orthorhombic Ge1 Hf1 [Pnma, No. 62] by DFT (PBEsol) -> ΔEf -0.73 eV/atom